Relaxed structures from a DFT study of the reaction C3H8(g) → CH(CH3)2* + H* (dissociative adsorption; CH(CH3)2 goes to the Al atom and H to the N atom) at two top atoms that face each other across a trough (bare Al and bare N) on clean AlN(10-10)

They can include metastable forms, forms that only their symmetry keeps from distorting, and reference structures, such as a clean host or a free molecule. Many lattices were held, and may come from another functional. Learned potentials proposed many of the starting structures, and made any amorphous part.

A slab (48 Al, 3 C, 24 H and 48 N atoms), relaxed in r2SCAN+rVV10 with the first 48 atoms held:
123
Lattice="12.4152 0 0 0 9.9456 0 0 0 25" pbc="T T F"
H 0 4.48 6
H 3.104 4.48 6
H 6.208 4.48 6
H 9.311 4.48 6
H 0 9.453 6
H 3.104 9.453 6
H 6.208 9.453 6
H 9.311 9.453 6
H 0 2.213 6.542
H 3.104 2.213 6.542
H 6.208 2.213 6.542
H 9.311 2.213 6.542
H 0 7.186 6.542
H 3.104 7.186 6.542
H 6.208 7.186 6.542
H 9.311 7.186 6.542
Al 0 0 7.501
Al 3.104 0 7.501
Al 6.208 0 7.501
Al 9.311 0 7.501
N 0 1.898 7.501
N 3.104 1.898 7.501
N 6.208 1.898 7.501
N 9.311 1.898 7.501
Al 0 4.973 7.501
Al 3.104 4.973 7.501
Al 6.208 4.973 7.501
Al 9.311 4.973 7.501
N 0 6.871 7.501
N 3.104 6.871 7.501
N 6.208 6.871 7.501
N 9.311 6.871 7.501
Al 1.552 2.486 8.397
Al 4.656 2.486 8.397
Al 7.76 2.486 8.397
Al 10.863 2.486 8.397
N 1.552 4.385 8.397
N 4.656 4.385 8.397
N 7.76 4.385 8.397
N 10.863 4.385 8.397
Al 1.552 7.459 8.397
Al 4.656 7.459 8.397
Al 7.76 7.459 8.397
Al 10.863 7.459 8.397
N 1.552 9.357 8.397
N 4.656 9.357 8.397
N 7.76 9.357 8.397
N 10.863 9.357 8.397
N 1.556 1.874 10.179
N 4.656 1.871 10.175
N 7.756 1.874 10.179
N 10.864 1.872 10.177
Al 1.552 4.933 10.195
Al 4.656 4.933 10.195
Al 7.759 4.933 10.195
Al 10.863 4.935 10.197
N 1.55 6.844 10.175
N 4.656 6.844 10.175
N 7.76 6.844 10.175
N 10.863 6.845 10.176
Al 1.552 9.911 10.195
Al 4.656 9.91 10.194
Al 7.759 9.91 10.195
Al 10.863 9.908 10.197
Al 0.003 2.478 11.043
Al 9.31 2.478 11.042
Al 3.102 7.449 11.038
Al 6.208 7.45 11.039
Al 0 7.451 11.042
Al 9.311 7.451 11.043
Al 3.112 2.478 11.055
Al 6.199 2.478 11.055
N -0.001 4.362 11.086
N 3.103 4.363 11.081
N 6.208 4.362 11.083
N 9.311 4.362 11.087
N 0.001 9.336 11.088
N 3.104 9.334 11.083
N 6.207 9.335 11.085
N 9.31 9.336 11.088
N 0.002 1.847 12.878
N 6.199 1.85 12.883
N 9.312 1.847 12.875
N 3.114 1.851 12.88
Al 3.107 4.918 12.947
Al 6.2 4.917 12.95
N 0 6.82 12.875
N 3.099 6.82 12.867
N 6.211 6.82 12.869
N 9.31 6.82 12.876
Al 3.103 9.895 12.945
Al 6.207 9.895 12.948
Al 0.002 4.92 12.955
Al 9.308 4.92 12.958
Al 0.001 9.894 12.959
Al 9.31 9.894 12.958
Al 1.559 2.587 13.515
Al 7.756 2.588 13.507
Al 10.864 2.591 13.514
Al 1.553 7.563 13.512
Al 4.655 7.55 13.505
Al 7.757 7.563 13.513
Al 10.863 7.561 13.515
Al 4.658 2.582 13.611
N 1.553 4.339 13.724
N 7.755 4.337 13.727
N 10.863 4.341 13.726
N 4.652 4.353 13.72
N 1.555 9.313 13.731
N 4.654 9.3 13.722
N 7.756 9.314 13.733
N 10.863 9.311 13.728
H 4.565 1.194 15.058
H 5.106 2.807 15.798
H 2.685 2.844 15.914
C 4.619 1.833 15.975
H 6.475 0.799 16.449
H 2.622 1.132 16.436
C 3.202 2.059 16.485
C 5.499 1 16.9
H 5.027 0.035 17.098
H 3.216 2.402 17.524
H 5.649 1.517 17.851

A slab (48 Al, 3 C, 24 H and 48 N atoms), relaxed in r2SCAN+rVV10 with the first 48 atoms held:
123
Lattice="12.4152 0 0 0 9.9456 0 0 0 25" pbc="T T F"
H 0 4.48 6
H 3.104 4.48 6
H 6.208 4.48 6
H 9.311 4.48 6
H 0 9.453 6
H 3.104 9.453 6
H 6.208 9.453 6
H 9.311 9.453 6
H 0 2.213 6.542
H 3.104 2.213 6.542
H 6.208 2.213 6.542
H 9.311 2.213 6.542
H 0 7.186 6.542
H 3.104 7.186 6.542
H 6.208 7.186 6.542
H 9.311 7.186 6.542
Al 0 0 7.501
Al 3.104 0 7.501
Al 6.208 0 7.501
Al 9.311 0 7.501
N 0 1.898 7.501
N 3.104 1.898 7.501
N 6.208 1.898 7.501
N 9.311 1.898 7.501
Al 0 4.973 7.501
Al 3.104 4.973 7.501
Al 6.208 4.973 7.501
Al 9.311 4.973 7.501
N 0 6.871 7.501
N 3.104 6.871 7.501
N 6.208 6.871 7.501
N 9.311 6.871 7.501
Al 1.552 2.486 8.397
Al 4.656 2.486 8.397
Al 7.76 2.486 8.397
Al 10.863 2.486 8.397
N 1.552 4.385 8.397
N 4.656 4.385 8.397
N 7.76 4.385 8.397
N 10.863 4.385 8.397
Al 1.552 7.459 8.397
Al 4.656 7.459 8.397
Al 7.76 7.459 8.397
Al 10.863 7.459 8.397
N 1.552 9.357 8.397
N 4.656 9.357 8.397
N 7.76 9.357 8.397
N 10.863 9.357 8.397
N 1.564 1.874 10.184
N 4.655 1.873 10.175
N 7.747 1.875 10.188
N 10.867 1.873 10.185
Al 1.548 4.929 10.19
Al 4.656 4.928 10.192
Al 7.761 4.929 10.192
Al 10.863 4.932 10.194
N 1.545 6.846 10.169
N 4.657 6.845 10.171
N 7.765 6.845 10.17
N 10.863 6.846 10.174
Al 1.553 9.918 10.196
Al 4.655 9.924 10.186
Al 7.759 9.917 10.196
Al 10.864 9.912 10.201
Al 3.097 7.447 11.019
Al 6.214 7.446 11.021
Al 9.314 7.452 11.039
Al 12.412 7.454 11.038
Al 0.014 2.475 11.06
Al 3.124 2.48 11.088
Al 6.181 2.479 11.088
Al 9.307 2.476 11.051
N 3.1 4.363 11.061
N 6.212 4.362 11.069
N 9.312 4.362 11.084
N 12.412 4.361 11.079
N 0.005 9.34 11.096
N 3.118 9.333 11.096
N 6.194 9.334 11.098
N 9.307 9.338 11.095
N 3.075 6.821 12.829
N 6.238 6.821 12.835
N 9.309 1.848 12.891
N 0.016 1.851 12.906
N 3.133 1.865 12.897
N 6.177 1.861 12.914
Al 0.001 4.917 12.944
Al 3.097 4.905 12.912
Al 6.208 4.904 12.923
N 9.316 6.82 12.868
N 12.408 6.821 12.863
Al 3.061 9.933 12.916
Al 6.25 9.928 12.919
Al 9.311 4.917 12.952
Al 0.003 9.9 12.975
Al 9.314 9.897 12.971
Al 7.744 2.591 13.526
Al 10.868 2.595 13.524
Al 4.654 7.375 13.496
Al 1.541 7.552 13.499
Al 7.77 7.557 13.503
Al 10.864 7.558 13.515
Al 1.584 2.589 13.578
N 7.758 4.345 13.716
N 10.864 4.346 13.723
N 1.55 4.355 13.701
N 4.65 4.431 13.686
N 4.655 9.213 13.733
N 1.565 9.3 13.739
N 7.75 9.305 13.741
N 10.865 9.306 13.737
Al 4.65 2.599 13.884
H 4.666 9.539 14.701
H 2.349 1.589 15.741
C 4.469 2.141 15.831
H 2.642 3.36 15.859
H 5.98 0.574 16.217
C 2.995 2.376 16.189
H 5.025 2.996 16.25
H 4.296 0.037 16.401
C 4.98 0.887 16.543
H 2.792 2.315 17.269
H 5.026 1.025 17.632

A slab (48 Al, 3 C, 24 H and 48 N atoms), relaxed in r2SCAN+rVV10 with the first 48 atoms held:
123
Lattice="12.4152 0 0 0 9.9456 0 0 0 25" pbc="T T F"
H 0 4.48 6
H 3.104 4.48 6
H 6.208 4.48 6
H 9.311 4.48 6
H 0 9.453 6
H 3.104 9.453 6
H 6.208 9.453 6
H 9.311 9.453 6
H 0 2.213 6.542
H 3.104 2.213 6.542
H 6.208 2.213 6.542
H 9.311 2.213 6.542
H 0 7.186 6.542
H 3.104 7.186 6.542
H 6.208 7.186 6.542
H 9.311 7.186 6.542
Al 0 0 7.501
Al 3.104 0 7.501
Al 6.208 0 7.501
Al 9.311 0 7.501
N 0 1.898 7.501
N 3.104 1.898 7.501
N 6.208 1.898 7.501
N 9.311 1.898 7.501
Al 0 4.973 7.501
Al 3.104 4.973 7.501
Al 6.208 4.973 7.501
Al 9.311 4.973 7.501
N 0 6.871 7.501
N 3.104 6.871 7.501
N 6.208 6.871 7.501
N 9.311 6.871 7.501
Al 1.552 2.486 8.397
Al 4.656 2.486 8.397
Al 7.76 2.486 8.397
Al 10.863 2.486 8.397
N 1.552 4.385 8.397
N 4.656 4.385 8.397
N 7.76 4.385 8.397
N 10.863 4.385 8.397
Al 1.552 7.459 8.397
Al 4.656 7.459 8.397
Al 7.76 7.459 8.397
Al 10.863 7.459 8.397
N 1.552 9.357 8.397
N 4.656 9.357 8.397
N 7.76 9.357 8.397
N 10.863 9.357 8.397
N 1.555 1.873 10.179
N 4.656 1.871 10.175
N 7.756 1.873 10.18
N 10.864 1.872 10.178
Al 1.552 4.933 10.195
Al 4.656 4.933 10.195
Al 7.759 4.933 10.195
Al 10.863 4.935 10.196
N 1.55 6.844 10.175
N 4.656 6.844 10.175
N 7.761 6.844 10.175
N 10.863 6.845 10.177
Al 1.552 9.911 10.195
Al 4.656 9.91 10.194
Al 7.759 9.91 10.196
Al 10.863 9.908 10.197
Al 0.003 2.478 11.044
Al 9.31 2.478 11.042
Al 3.102 7.45 11.038
Al 6.208 7.45 11.039
Al 9.311 7.45 11.042
Al 0 7.451 11.042
Al 3.112 2.478 11.055
Al 6.199 2.477 11.055
N -0.001 4.362 11.086
N 3.102 4.363 11.08
N 6.209 4.362 11.082
N 9.311 4.362 11.088
N 0 9.336 11.089
N 3.103 9.334 11.083
N 6.208 9.335 11.085
N 9.311 9.335 11.089
N 0.002 1.847 12.878
N 6.199 1.849 12.884
N 9.312 1.846 12.877
N 3.114 1.851 12.88
Al 3.107 4.917 12.946
Al 6.2 4.917 12.948
N -0.001 6.821 12.876
N 3.098 6.82 12.867
N 6.212 6.819 12.868
N 9.311 6.82 12.876
Al 3.103 9.895 12.945
Al 6.207 9.894 12.949
Al 0.002 4.92 12.956
Al 9.309 4.919 12.958
Al 0 9.894 12.959
Al 9.311 9.893 12.959
Al 1.559 2.586 13.514
Al 7.756 2.588 13.508
Al 10.864 2.591 13.514
Al 4.655 7.548 13.504
Al 1.552 7.564 13.512
Al 7.758 7.562 13.511
Al 10.863 7.562 13.515
Al 4.658 2.582 13.611
N 1.554 4.338 13.723
N 7.755 4.337 13.727
N 10.863 4.34 13.727
N 4.652 4.353 13.717
N 1.555 9.313 13.731
N 4.654 9.299 13.721
N 7.757 9.312 13.733
N 10.863 9.311 13.73
H 4.553 1.198 15.055
H 5.096 2.814 15.791
H 2.677 2.83 15.943
C 4.62 1.834 15.972
H 6.496 0.825 16.41
H 2.635 1.118 16.463
C 3.208 2.05 16.505
C 5.524 1.006 16.878
H 5.069 0.032 17.072
H 3.237 2.39 17.544
H 5.683 1.517 17.831

A slab (48 Al, 3 C, 24 H and 48 N atoms), relaxed in r2SCAN+rVV10 with the first 48 atoms held:
123
Lattice="12.4152 0 0 0 9.9456 0 0 0 25" pbc="T T F"
H 0 4.48 6
H 3.104 4.48 6
H 6.208 4.48 6
H 9.311 4.48 6
H 0 9.453 6
H 3.104 9.453 6
H 6.208 9.453 6
H 9.311 9.453 6
H 0 2.213 6.542
H 3.104 2.213 6.542
H 6.208 2.213 6.542
H 9.311 2.213 6.542
H 0 7.186 6.542
H 3.104 7.186 6.542
H 6.208 7.186 6.542
H 9.311 7.186 6.542
Al 0 0 7.501
Al 3.104 0 7.501
Al 6.208 0 7.501
Al 9.311 0 7.501
N 0 1.898 7.501
N 3.104 1.898 7.501
N 6.208 1.898 7.501
N 9.311 1.898 7.501
Al 0 4.973 7.501
Al 3.104 4.973 7.501
Al 6.208 4.973 7.501
Al 9.311 4.973 7.501
N 0 6.871 7.501
N 3.104 6.871 7.501
N 6.208 6.871 7.501
N 9.311 6.871 7.501
Al 1.552 2.486 8.397
Al 4.656 2.486 8.397
Al 7.76 2.486 8.397
Al 10.863 2.486 8.397
N 1.552 4.385 8.397
N 4.656 4.385 8.397
N 7.76 4.385 8.397
N 10.863 4.385 8.397
Al 1.552 7.459 8.397
Al 4.656 7.459 8.397
Al 7.76 7.459 8.397
Al 10.863 7.459 8.397
N 1.552 9.357 8.397
N 4.656 9.357 8.397
N 7.76 9.357 8.397
N 10.863 9.357 8.397
N 1.555 1.873 10.179
N 4.656 1.871 10.175
N 7.756 1.874 10.179
N 10.862 1.872 10.177
Al 1.553 4.933 10.195
Al 4.656 4.933 10.196
Al 7.76 4.933 10.195
Al 10.863 4.934 10.197
N 1.551 6.844 10.175
N 4.656 6.844 10.175
N 7.761 6.844 10.175
N 10.864 6.845 10.177
Al 1.552 9.91 10.195
Al 4.656 9.91 10.194
Al 7.76 9.911 10.195
Al 10.863 9.908 10.197
Al 0.001 2.478 11.041
Al 9.309 2.478 11.043
Al 3.103 7.449 11.039
Al 6.209 7.45 11.039
Al 0 7.45 11.042
Al 9.311 7.451 11.042
Al 3.112 2.477 11.053
Al 6.199 2.478 11.056
N 0.001 4.362 11.088
N 3.103 4.362 11.083
N 6.209 4.362 11.081
N 9.312 4.362 11.087
N 0.001 9.335 11.089
N 3.104 9.334 11.084
N 6.208 9.335 11.083
N 9.311 9.335 11.089
N 3.11 1.849 12.879
N 9.31 1.847 12.878
N 12.414 1.846 12.875
N 6.197 1.851 12.883
Al 3.112 4.917 12.95
Al 6.204 4.917 12.947
N 0.001 6.82 12.877
N 3.1 6.819 12.869
N 6.213 6.819 12.867
N 9.312 6.82 12.876
Al 3.105 9.895 12.948
Al 6.208 9.895 12.946
Al 0.003 4.92 12.958
Al 9.31 4.92 12.957
Al 0.001 9.894 12.959
Al 9.31 9.894 12.959
Al 1.555 2.588 13.505
Al 7.753 2.588 13.513
Al 10.862 2.591 13.514
Al 1.554 7.563 13.511
Al 4.657 7.55 13.505
Al 7.759 7.563 13.512
Al 10.863 7.562 13.515
Al 4.649 2.581 13.61
N 1.557 4.337 13.728
N 7.757 4.339 13.726
N 10.864 4.34 13.728
N 4.659 4.351 13.72
N 1.556 9.314 13.733
N 4.657 9.3 13.721
N 7.756 9.313 13.731
N 10.863 9.312 13.729
H 4.802 1.25 15.085
H 3.909 2.723 15.753
C 4.559 1.863 15.989
H 6.31 3.163 16.017
H 2.904 0.487 16.308
C 5.85 2.368 16.616
H 6.565 1.549 16.737
C 3.78 0.867 16.841
H 4.415 0.011 17.082
H 5.652 2.791 17.605
H 3.456 1.335 17.775
